First-principles data

diamond cubic Si, Se_Si–Ge_Si center, N↑ − N↓ equivalent to 1 μB at q = +1 and 0 μB at q = 0 by r2SCAN meta-GGA => generalised configuration coordinate offset ΔQ between the +1 and 0 charge states 0.34 amu^½ Å, largest atom displacement on changing charge state, +1/0 0.02 Å
molybdenum carbide MoC (space group P-6m2, hexagonal), Ga diffusing by the vacancy mechanism, replacing molybdenum, with a molybdenum-site vacancy as its partner by PBEsol on r2SCAN geometries (remark: not checked against measurements; activation energies built on it missed their lab check) => migration barrier within the (001) plane 3.39 eV, upper bound on the barrier to 3D long-range migration, Em 4.09 eV, highest transition-state energy among the impurity hops, referenced to the ground-state impurity–vacancy complex 1.40 eV
low-cristobalite SiO2(101) (single-silanol coverage: 4.9 nm⁻²), band of the rock of CH3 bonded to O (2 modes per cell) at the reacting site after the step O-HfCl3* + MeOH → O-HfCl2(OMe)* + HCl (earlier: HfCl4 binds at O-H and loses Cl as HCl), supercell cross-section 1.6 nm² by rev-vdW-DF2 (remark: not checked against measurements; the product may have lower forms) => per-cell infrared absorption intensity for light polarized normal to the surface 1.8 km/mol
a shorted capacitor of wurtzite Al0.67Sc0.33N (0001) between Pt(111) electrodes, 8 cation planes thick, ordered alloy with zigzag chains of the rarer cation, fcc Pt strained to fit the film, single domain, with 1/3 F added for each outermost cation at its top interface, polarized toward the top interface by PBEsol with a finer k-mesh on r2SCAN+rVV10 geometries (remark: the same calculation in HSE06 missed its lab check) => n-type Schottky barrier with polarisation pointing away from the interface 1.43 eV, electron injection barrier at the electrode to which the polarization points 0.71 eV, depth of the valence-band maximum below the electrode Fermi level (P away from the interface) 1.16 eV, EF − EV at the interface that the polarisation points towards 1.88 eV
Si dangling bond back-bonded to two Si and one O near the Al2O3/Si(001) interface, 0.6 Å into the Si from interface 2, the lower (001) face of Si against Al2O3, total charge 0, reaction: Si-H + H′2 → Si-H′ + HH′ by RPBE (remark: one path at one site in one model; the same calculation in HSE06 missed its lab check) => ΔEIS relative to a lone neutral passivated DB and H2 gas 0.58 eV, energy of the activated complex (ref. charge-neutral passivated site alone and free H2) 2.38 eV, energy of the final configuration relative to an isolated uncharged passivated centre and one H2 molecule in vacuum 0.54 eV
beta-Si3N4 (space group P63/m), P on Si's site by DD-RSH-CAM (remark: an unsure finite-size correction; the carriers may be the host's own; a charge may not be stable; this method missed its lab check) => (3-/5-) defect level above the top of the valence band 6.47 eV, (3-/5-) defect level below the bottom of the conduction band 0.40 eV
parallel AbC BcA-stacked bilayer CaCl2 (CdI2-type), bottom-up stacking notation, uppercase anions by HSE06-D3(BJ) on r2SCAN+rVV10 geometries (remark: not checked against measurements; sensitive to the layer spacing, which this method didn't relax) => E − E(AbC AbC) -14.51 meV per unit cell
α-Al2O3, Ru_i defect, charge +1, spin 1/2, about Ci symmetry, nucleus: O with 4 Al at 1.86 to 2.06 Å and 1 Ru at 2.23 Å, 2.23 Å from the atom with the most spin, mean of 2 alike by HSE06 hybrid DFT => principal component of A(¹⁷O) with the smallest absolute value -83.9 MHz, principal component of A(¹⁷O) with the second-largest magnitude -84.2 MHz, principal component of A(¹⁷O) with the largest absolute value -134 MHz, core-polarization contribution to the ¹⁷O isotropic hyperfine coupling constant 12.4 MHz
transition state in the aqueous oxidation of the Ge-H bond of GeH3-H by H2O2 with HCl, 3 further explicit waters, etchant at 1 mol/L, its parts already together, one-step oxidation; at this point: Ge-O forms, H-O forms, Ge-H breaks and O-O breaks by ωB97M-V/SMD//B3LYP-D4 (remark: probably too high, as this functional overestimates saddles with a long O-O bond) => WBI(Ge–H_leaving) 0.68, IAO net charge q(Ge) of the central atom 0.49 e, partial charge on the leaving hydrogen from intrinsic atomic orbital analysis -0.01 e, forming-bond Ge–O Wiberg index 0.12
the aqueous conversion of [Cd(C3H3O4)(H2O)5]⁺ (octahedral, singlet, ligand bound by 1 carboxyl O, protonated at carboxyl O) to [Cd(C3H3O4)(H2O)4]⁺ (octahedral, singlet, ligand bound by 2 carboxyl O, protonated at carboxyl O), balanced by liquid water; ligand, in any protonation state: malonate by r2SCAN-D4/SMD//B3LYP-D4 with no outer waters (remark: not checked against measurements) => change in standard Gibbs free energy at 25 °C 14.5 kJ/mol
In2O3 (amorphous), In atom (bonded to 6 O; 3.16 Å from the defect) at an O vacancy holding two H (charge +2; as one H on metal and a hydroxyl; the missing O was bonded to 3 In; nearest metals In at 2.2 Å, In at 2.3 Å, In at 2.4 Å, In at 3.2 Å and In at 3.2 Å) by r2SCAN meta-GGA (remark: such values missed their lab check, which had only other elements; a learned potential made the glass) => ¹¹⁵In quadrupolar coupling constant C_Q -71 MHz, asymmetry ηQ of the quadrupole coupling tensor 0.16
m-HfO2, Zr_Hf–S_O center, ground-state structure at each charge state q by DD-r2SCAN (remark: the supercell may bias an open shell's anisotropy; not checked against measurements) => min eig(Pij), elastic dipole tensor, q = -1, EF − E_VBM = 0 (positive for expansion) 2.1 eV, median eigenvalue of Pij for q = -1 and EF = Ev (positive = lattice expansion) 13.2 eV, largest principal value of the elastic dipole tensor in charge state -1 with the Fermi level at the VBM (positive for lattice expansion) 23.3 eV
amorphous In-Ga mixed oxide with a molar In-to-Ga ratio of 1:5, O atom (bonded to 3 Ga; 2.73 Å from the defect) at an O vacancy holding two H (charge +2; as one H on metal and a hydroxyl; the missing O was bonded to 1 In and 2 Ga; nearest metals Ga at 1.8 Å, Ga at 1.9 Å, In at 2.3 Å, Ga at 3.1 Å and Ga at 3.3 Å) by LAK on r2SCAN geometries (remark: such values missed their lab check; a learned potential made the glass) => ¹⁷O quadrupole coupling C_Q (eQV_zz/h) 4.34 MHz
GaF3(01-12) (6-fold coordinated site), reaction Ga* + 3 F* + 3 SiBr4(g) → Ga vacancy + GaBr3(g) + 3 SiFBr3(g) at a top Ga atom (originally bonded to 6 F), 2.01 nm^2 surface supercell by r2SCAN+rVV10 (remark: this method missed its lab check on which materials etch) => overall reaction energy per atom removed 1.46 eV
amorphous In-Zn mixed oxide with a molar In-to-Zn ratio of 1:5, O atom (neighbours Zn at 2.02 Å (which has 3 O), Zn at 2.05 Å (4 O), Zn at 2.08 Å (4 O), Zn at 2.11 Å (4 O), Zn at 2.17 Å (4 O); 2.75 Å from the defect) at an O vacancy (charge 0; the missing O was bonded to 4 Zn; nearest metals Zn at 1.7 Å, Zn at 1.8 Å, Zn at 1.9 Å, Zn at 2.1 Å and Zn at 3.2 Å) by r2SCAN meta-GGA (remark: not checked against measurements; a learned potential made the glass; it may ionize in a larger cell; with the core hole its sign may differ) => initial-state O 1s core-level binding energy shift relative to the O average in the defect-free film 0.45 eV, initial-state contribution to the O 1s binding energy shift, referenced to the same atom with no defect present 0.29 eV
BN, B recoil, hexagonal BN structure, bonded to 3 N, 192-atom cell at 0 K, at r2SCAN+rVV10's lattice, kicked about 3° off [10-10], 59° from pointing at a bonded neighbour, on a line that passes 0.1 Å from the N atom 2.9 Å ahead, one trajectory after a recoil of 67.5 eV by r2SCAN molecular dynamics => recoil atom kinetic energy after 23.33 fs 2.02 eV, recoil atom kinetic energy after 35.21 fs 3.41 eV, recoil atom kinetic energy after 50.65 fs 3.41 eV, recoil atom kinetic energy after 77.15 fs 1.25 eV, recoil atom kinetic energy after 115.13 fs 0.72 eV, recoil atom kinetic energy after 171.07 fs 0.65 eV
amorphous phase of InGaZnO4, reaction In-O + H2 → In-H + H-O of one molecule with one In-O bond, one site picked for a low TS, d(In–O) = 2.09 Å, CN(attacked In) = 5 O, CN(leaving O) = 1 Zn + 2 In, angles to the bond at O = 93°, 132° by transition-state theory on r2SCAN+rVV10 (remark: not checked against measurements; a learned potential made the glass; other bonds change too; the search is unsure in glasses with a metal; reducing the cations instead may be far more favourable; includes a lasting rearrangement of the glass; no tunnelling or back reaction) => reaction rate per bond at 400 °C in equilibrium with a gas reservoir at 1 bar (log10 of the value in s⁻¹) 2.1, reaction rate per bond at 900 °C in equilibrium with a gas reservoir at 1 bar (log10 of the value in s⁻¹) 4.0
reaction Rh(EtCp)(chd)(g) + 69/2 O3(g) → Rh(s) + 13 CO2(g) + 69/2 O2(g) + 17/2 H2O(g), chd: 1,3-cyclohexadiene by r2SCAN+rVV10//rev-vdW-DF2 (remark: this method missed its lab check, putting depositions too far uphill) => reaction energy from total electronic energies -133.14 eV, Gibbs reaction energy at 200 °C, all gases at 1 bar each -146.83 eV, Gibbs reaction energy at 300 °C, all gases at 1 bar each -149.81 eV, Gibbs reaction energy at 400 °C, all gases at 1 bar each -152.71 eV
hafnium zirconium oxide HfZrO4 (space group Pc, monoclinic), V_Hf defect, N↑ − N↓ equivalent to 1 μB at q = -3 and 0 μB at q = -4 by HSE06 hybrid DFT (remark: one charge is never the lowest (negative U); the host also self-traps holes; such energies were too low in their lab check) => vertical photoluminescence energy for hole capture at charge -4 0.38 eV, vertical photoionisation energy for hole release from charge state -3 3.45 eV
4H-SiC, Hg_Si defect, 4H polytype, charge 0, spin 1, on the hexagonal site of Si, about Cs symmetry, nucleus: Si with 4 C at 1.84 to 1.88 Å, 1.84 Å from the atom with the most spin by r2SCAN on HSE06 geometries => ∫(ρ↑ − ρ↓) dV over the atom's Voronoi cell -0.001 electrons
amorphous Ga-Zn mixed oxide with a molar Ga-to-Zn ratio of 1:1, Ga atom (with a share of the trapped electrons; neighbours O at 1.80 and 1.90 Å; H at 2.14 Å; nearest metal Zn at 2.35 Å; 1.85 Å from the defect) at an O vacancy holding one H (charge -1; as H on metal; the missing O was bonded to 2 Ga and 1 Zn; nearest metals Ga at 1.8 Å, Ga at 1.8 Å, Zn at 2.4 Å, Zn at 3.0 Å and Zn at 3.3 Å) by HSE06 ΔSCF on r2SCAN geometries (remark: not checked against measurements; a learned potential made the glass; metals trap two of the electrons; without the cell's charged background, about 0.2 eV higher per unit of positive charge) => Ga 2p binding energy relative to the average for gallium in the defect-free film -0.58 eV
solid Mg(C7H19Si2)2(C4H10O) (C7H19Si2 has SMILES C[Si](C)(C)[CH-][Si](C)(C)C, C4H10O has SMILES CCOCC), crystal of discrete molecules, C2221, 2 f.u. per primitive cell by rev-vdW-DF2 => Mg-O bond length (avg.) 2.054 Å, Mg-C bond length (avg.) 2.147 Å, nearest H–H distance between neighbouring molecules 2.21 Å, shortest intermolecular Si···H distance 3.34 Å, shortest intermolecular C···H distance 3.00 Å
Ta2N (space group P-31m), interstitial S, another low site, S next to 6 Ta and 1 N, host N displaced off the lattice sites, 2.07 Å from the nearest ideal Ta site by RPBE on rescaled r2SCAN geometries (remark: not checked against measurements; the lowest interstitial has a host atom off its site, which may take a high barrier to reach) => ΔE without ZPE vs. the lowest-energy r2SCAN site (S next to 6 Ta and 1 N, host N off-lattice) 0.06 eV
cristobalite-like GeSe2 (space group I-42d, tetragonal), Mn_i defect by r2SCAN+rVV10 with HSE06 band edges (remark: a lower state may be missing; less sure for a partly filled d or f shell; a charge may not be stable) => (2-/3-) defect level above the top of the valence band 2.31 eV, (2-/3-) defect level below the bottom of the conduction band 0.06 eV